Compound & Space group & System & Method & Remark & Result \\
\hline
bare W(110) & - & reaction HfCp(NMe2)3 → C11H22HfN3* + H* (by C-H scission; HfCp(NMe2)3 = (cyclopentadienyl)tris(dimethylamido)hafnium) at a full inhibitor layer of aniline (bound by aniline → C6H6N* + ½ H2; 2.0 per nm²), less one molecule per cell,, 1.48 nm² cell & r2SCAN+rVV10 & an unconfirmed saddle & dTS(C–H), reacting atoms 1.57 Å; dTS(H–W), reacting atoms 1.85 Å; dTS(C–W), reacting atoms 3.49 Å \\
the gas-phase dissociative ionization e⁻ + TaOCl → TaO + Cl⁺ + 2 e⁻ & - & - & B2GP-PLYP-D3(BJ)//ωB97X-D3(BJ) & not checked against measurements; a ground state's spin is unsure; lacks the spin-orbit correction & thermochemical reaction threshold ΔE(0 K) 17.35 eV \\
an N vacancy in a stack of monoclinic HfO2(010) between TiN(001) electrodes with 7.5 more O per nm² & - & in the electrode's outer plane at interface 1, at a site bonded to 5 Ti, 9.4×10¹³ per cm² & PBEsol & one site in one model; the defect moves or rebonds away from this site; includes a wider rearrangement of the stack; not checked against measurements & formation energy at the metal gate Fermi level, chemical potential from N2 molecules -0.42 eV \\
solid Ti(C8H16O2S)2 (C8H16O2S has SMILES CC(C)([O-])CSCC(C)(C)[O-]) & - & molecular crystal, space group C2/c, 2 formula units per primitive cell & rev-vdW-DF2 & this method missed its lab check on differences between like compounds; this functional's sublimation energies depend on the pseudopotentials & static sublimation energy without vibrational contributions 135.5 kJ/mol; ΔH_sub(298 K) estimated as ΔE_static − 2RT 130.5 kJ/mol; energy required to separate the crystal into isolated molecules frozen at their crystal geometry 138.5 kJ/mol; ΔE_relax (isolated molecule, crystal geometry → optimized geometry) -3.1 kJ/mol \\
Ca3Ga5 intermetallic & Cmcm & r²SCAN geometry, a < b < c setting & r2SCAN + SOC & - & product of bulk resistivity and electron mean free path for current along a, with constant mean free path 18.1 ×10⁻¹⁶ Ω m²; product of bulk resistivity and electron mean free path for current along b, with constant mean free path 66.3 ×10⁻¹⁶ Ω m²; c-axis ρ₀λ figure of merit in the constant-mean-free-path approximation 45.0 ×10⁻¹⁶ Ω m²; resistivity scaling figure of merit ρλ (constant-λ approximation, from orientation-averaged σ) 32.4 ×10⁻¹⁶ Ω m² \\
amorphous In-Ga-Zn oxide (In:Ga:Zn = 2:2:1) & - & O atom (bonded to 3 In and 1 Ga; 2.49 Å from the defect) at interstitial H (charge -1; as a hydroxyl; nearest metals Ga at 2.4 Å, In at 2.6 Å, In at 2.7 Å, In at 3.2 Å and In at 3.2 Å) & r2SCAN & not checked against measurements; a learned potential made the glass; metals trap two of the electrons, and in HSE06 such forms are almost never as stable as charge +1; includes a lasting rearrangement of the glass; without the cell's charged background, about 0.2 eV higher per unit of positive charge; with the core hole its sign may differ & initial-state oxygen 1s core-electron binding energy minus its mean value in the film without defects -0.03 eV; initial-state ΔBE(O 1s) vs. the same atom without the defect 0.13 eV \\
InGaZnO4 in the amorphous phase & - & O atom (neighbours Ga at 1.83 Å (which has 4 O), Ga at 1.85 Å (3 O), Zn at 2.09 Å (5 O); 3.67 Å from the defect) at an O vacancy (charge +1; the missing O was bonded to 1 In and 3 Ga; nearest metals Ga at 2.0 Å, Ga at 2.3 Å, Ga at 2.4 Å, In at 2.5 Å and Ga at 3.7 Å) & HSE06 on r2SCAN geometries & a learned potential made the glass; it may ionize in a larger cell; this form is never the stable one in HSE06 & s-orbital spin population in the atom's PAW sphere 0.006 electrons; p-orbital spin population in the atom's PAW sphere 0.041 electrons \\
clean C54 TiSi2(001) surface & - & surface Si atom (bonded to 2 Si and 3 Ti, and to C of the adsorbate; 0.1 Å above the adsorbate-free surface's top heavy atom) beside intact adsorbed CO, coverage 0.64 × 10¹⁴ cm⁻² & PBEsol ΔSCF on r2SCAN+rVV10 geometries & its lab check passed, but had no case like this; the thin slab distorts; the surface is metastable, as it has a lower form & EB(Si 2p3/2) (EF = 0, calibrated to one experimental line) 99.45 eV; Si 2p3/2 core-level shift with respect to the substrate line 0.29 eV \\
gaseous Ni(iPr-fmd)2 & - & iPr-fmd: N,N'-diisopropylformamidinato & PBE0-D3(BJ) & a ground state's spin is unsure & S–T gap (positive when the singlet is lower) 1.0 kJ/mol \\
Cl⁻ formation from gaseous RuCl3Br by electron-induced ion-pair dissociation, leaving RuCl2Br⁺ & - & - & CCSD(T)//ωB97X-D3(BJ) & not checked against measurements; some of this molecule's thresholds have a large triples correction; a ground state's spin is unsure & thermochemical reaction threshold ΔE(0 K) 8.24 eV \\
gaseous Hf(NCO)2 & - & name: bis(isocyanato)hafnium & PBE0-D3(BJ)//ωB97X-D3(BJ) & - & S–T gap E_triplet − E_singlet (without ZPVE) 0.37 eV \\
two-atom system of uncharged Te and Cs in free space & - & lowest electronic state found, unrestricted calculation & scalar-relativistic r2SCAN & - & expectation value of S² at a separation of 2.4 Å 0.76; expectation value of S² at a separation of 2.6 Å 0.76; expectation value of S² at a separation of 2.8 Å 0.76 \\
decomposition of surface-bound CH4 to surface-bound CH3 and hydrogen adatom on Mo(111) & - & - & harmonic transition-state theory on optB88-vdW//rev-vdW-DF2 & the same calculation in rev-vdW-DF2 missed its lab check on barriers & log10 of the rate constant of the forward reaction in s⁻¹ at 200 °C 5.6; log10 of the rate constant of the forward reaction in s⁻¹ at 300 °C 6.6; log10 of the rate constant of the forward reaction in s⁻¹ at 400 °C 7.4; log10 of the reverse rate constant in s⁻¹ at 300 °C, per site at unit coverages 4.9; log10 of the reaction probability per incident gas molecule at 300 °C -4.7 \\
Si(001)-(2×1)-Cl surface with SB steps (rebonded) & - & reaction SiH3(g) + Cl* → SiH3Cl(g) (abstraction by a radical) at a surface Si atom that is rebonded to a step, in-plane supercell area 4.73 nm² & HSE06-D3(BJ)//r2SCAN+rVV10 & not checked against measurements & energy change on going from the separated reactants to the separated products -0.51 eV; E(adsorbed products) − E(separated reactants), before desorption -1.00 eV; desorption energy E_des (gaseous product) 0.49 eV \\
3C-SiC & F-43m & Cl on C's site, in its lowest form at each charge & HSE06 & not checked against measurements & diagonal component of the isotropic elastic dipole tensor, P11 = P22 = P33 (charge state +3, EF at VBM, positive for lattice expansion) 15.1 eV \\
α-cristobalite SiO2(101) slab bearing 4.9 single silanols (≡Si-OH) per square nanometer of surface & - & band of the antisymmetric C-H stretch of CH3 bonded to N (the higher in wavenumber of 2 such; 2 modes per cell) at the reacting site after the step O-H* + SiMe2(NMe2)2 → O-SiMe2(NMe2)* + HNMe2, 1.6 nm² per periodic cell & PBEsol & not checked against measurements; the product may have lower forms & IIR per cell (E ⊥ surface) 3.2 km/mol \\